## Sr₇Sn(BO₃)₆ (R-3), at 300 kelvin
r2SCAN results
κL,a: 1.1 W/mK
κph ∥ b: 1.1 W/mK
lattice thermal conductivity κl in the c direction: 1.3 W/mK

## AgCuInGaTe4 (I-4), at 300 K
r2SCAN+rVV10 results
lattice thermal conductivity: 3.6 W/mK
phonon thermal conductivity of the isotopically pure crystal: 3.6 W/mK
phonon thermal conductivity for a grain size of 100 nm: 1.7 W/mK
phononic thermal diffusivity: 2.7 mm²/s
CV per unit volume: 1.34 MJ/(m³ K)
heat-capacity-weighted anharmonic linewidth-to-frequency ratio in percent: 2.0

## CrSiSe₃ (R-3)
r2SCAN+rVV10 results
atomic volume: 22 Å³ per atom

## Ni₂PdF₆ (P4₂/mnm)
r2SCAN+U results
root-mean-square displacement of Ni along one axis at 0 K: 0.040 Å
root-mean-square displacement of Pd along one axis at 0 K: 0.035 Å
root-mean-square displacement of F along one axis at 0 K: 0.062 Å